Compound	Space group	Case	Method	Remark	Result
V2GaC	R-3m	-	PET-MAD-S 1.6 (machine-learned potential)	without LO-TO splitting	maximum zone-center phonon frequency (no LO-TO splitting) 699 1/cm
BaSnTe₂	R3̄m, no. 166	-	DFT-LDA	-	formation energy from the elements -1.04 eV atom⁻¹
Rb₂InGaS₄	P2/m, no. 10	-	SevenNet-l3i5 (machine-learned potential)	-	formation energy from the elements -0.82 eV atom⁻¹
VMo₂N₃	R32, no. 155	-	PET-MAD-S 1.6 (machine-learned potential)	-	stiffness matrix element C44 132.1 GPa; isotropic Poisson ratio (VRH) 0.266; polycrystalline longitudinal elastic wave velocity v_l 7.511 km s⁻¹; transverse wave speed c_T in a polycrystalline solid 4.240 km s⁻¹; θ_D from the mean sound velocity 660.9 K
Hf₂MnAu	P4/mmm, no. 123	on the lattice of Hf2MoAu	DFT (PBEsol)	-	density of electronic states g(E) within roughly 0.2 eV on either side of the Fermi level 0.644 states/eV per atom; average electron speed at the Fermi level 3.971 10⁵ m/s
Mg4PtAgGe2	P-6m2	-	r2SCAN meta-GGA	-	ρ 6.107 g/cm^3; average nearest-neighbour interatomic distance 2.686 Å; length of lattice vector a 4.436 Å; lattice parameter c 8.704 Å; mean distance between the silver site and the 11 closest atoms 2.860 Å
V₂Se₃Te	P6̄m2, no. 187	on the lattice of Mo2Se3Te	r²SCAN+D3(BJ)	without LO-TO splitting	maximum zone-center phonon frequency (no LO-TO splitting) 354 1/cm
Ag₂ZnSnSe₃S	Cm, no. 8	-	r2SCAN meta-GGA	without LO-TO splitting	maximum zone-center phonon frequency (no LO-TO splitting) 312 1/cm
K2CdCl2Br2	I4/mmm	on the lattice of Rb2CdCl2Br2	SOGGA	-	calculated direct band gap 2.975 eV
Hf₃SnO₈	P4̄3m, no. 215	-	DFT (PBEsol)	-	calculated energy band gap 3.92 eV
ReCoGe	P63/mmc	-	HSE06 hybrid DFT	-	density of electronic states g(E) within roughly 0.2 eV on either side of the Fermi level 0.949 states/eV per atom
Li₆OTe₂	Fm3̄m, no. 225	-	SevenNet-l3i5 (machine-learned potential)	-	formation energy from the elements -1.22 eV atom⁻¹